## Sc2HfN3 (space group P-3m1), (10-12) face
learned potential, on a structure that it relaxed and DFT didn't results
adsorption energy of CO predicted by a machine-learned interatomic potential on its own optimized structure, with no DFT optimization: -0.52 eV

## CaRuSn2 (space group Cmcm), (010) surface
learned potential, on a structure that it relaxed and DFT didn't results
adsorption energy of CO predicted by a machine-learned interatomic potential on its own optimized structure, with no DFT optimization: -1.54 eV

## CaCu9Si2 (space group I41/amd), (210) face
learned potential, on a structure that it relaxed and DFT didn't results
adsorption energy of CO predicted by a machine-learned interatomic potential on its own optimized structure, with no DFT optimization: -0.69 eV

## Zr2Cd3In3 (space group Pmmm), (112) face
learned potential, on a structure that it relaxed and DFT didn't results
adsorption energy of CO predicted by a machine-learned interatomic potential on its own optimized structure, with no DFT optimization: -1.36 eV

## HfZrNiP (space group P21/m), (012) face
learned potential, on a structure that it relaxed and DFT didn't results
adsorption energy of CO predicted by a machine-learned interatomic potential on its own optimized structure, with no DFT optimization: -1.89 eV

## Ir2In3 (space group P-3m1), (11-20) face
learned potential, on a structure that it relaxed and DFT didn't results
adsorption energy of CO predicted by a machine-learned interatomic potential on its own optimized structure, with no DFT optimization: -2.07 eV

## CaRh6GeSb3 (space group P-6m2), (20-21) surface
learned potential, on a structure that it relaxed and DFT didn't results
adsorption energy of CO predicted by a machine-learned interatomic potential on its own optimized structure, with no DFT optimization: -2.18 eV

## Zr10In3Sb3 (space group P-62m), (0001) face
learned potential, on a structure that it relaxed and DFT didn't results
adsorption energy of CO predicted by a machine-learned interatomic potential on its own optimized structure, with no DFT optimization: -2.64 eV

## ZrTi2Ge (space group I-4), (110) face
learned potential, on a structure that it relaxed and DFT didn't results
adsorption energy of CO predicted by a machine-learned interatomic potential on its own optimized structure, with no DFT optimization: -2.94 eV

## Pt5ZnAl2 (space group Cmmm), (111) face
learned potential, on a structure that it relaxed and DFT didn't results
adsorption energy of CO predicted by a machine-learned interatomic potential on its own optimized structure, with no DFT optimization: -1.57 eV

## ScTi2N2 (space group Immm), (103) surface
learned potential, on a structure that it relaxed and DFT didn't results
adsorption energy of CO predicted by a machine-learned interatomic potential on its own optimized structure, with no DFT optimization: -2.72 eV

## LiCaNi2Ge2 (space group P-3m1), (01-11) face
learned potential, on a structure that it relaxed and DFT didn't results
adsorption energy of CO predicted by a machine-learned interatomic potential on its own optimized structure, with no DFT optimization: -1.38 eV

## Ta2BeSi (space group P21/m), (100) face
learned potential, on a structure that it relaxed and DFT didn't results
adsorption energy of CO predicted by a machine-learned interatomic potential on its own optimized structure, with no DFT optimization: -2.03 eV

## YZr2N3 (space group I4/mmm), (001) surface
learned potential, on a structure that it relaxed and DFT didn't results
adsorption energy of CO predicted by a machine-learned interatomic potential on its own optimized structure, with no DFT optimization: -0.92 eV

## Ta2Ni3Ru3 (space group Pmmm), (001) surface
learned potential, on a structure that it relaxed and DFT didn't results
adsorption energy of CO predicted by a machine-learned interatomic potential on its own optimized structure, with no DFT optimization: -1.93 eV

## Pd3CuGa4 (space group R3), (10-11) surface
learned potential, on a structure that it relaxed and DFT didn't results
adsorption energy of CO predicted by a machine-learned interatomic potential on its own optimized structure, with no DFT optimization: -0.86 eV